Calculated properties

hydroxylated monoclinic ZrO2(-111), with 4.5 bridging OH per nm², surface Zr atom (bonded to 6 O, and to Cl of the adsorbate; 1.5 Å below the adsorbate-free surface's top heavy atom; one of 2 alike) beside intact adsorbed HfCp2Cl2, coverage 0.75 per nm²; r²SCAN ΔSCF on r²SCAN+rVV10 geometries (remark: its lab check passed, but had no case like this; partly dissociated, with a bond stretched by over 18%; at best metastable, as a reacted form is lower; a bond of the surface opens; less sure for a transition metal in a compound); Zr 3d5/2 chemical shift referenced to the substrate's own Zr 3d5/2 line: 0.09 eV; initial-state contribution to the Zr 3d5/2 core-level shift relative to the substrate peak: 0.11 eV; final-state term of ΔEB(Zr 3d5/2) relative to the substrate peak: -0.02 eV